tetragonal Sc3CoPt2 intermetallic (P4/mmm, tetragonal), -1.5% biaxial strain in the (001) plane by DFT-LDA → electronic density of states near the Fermi level (within about 0.2 eV) 0.628 states/eV per atom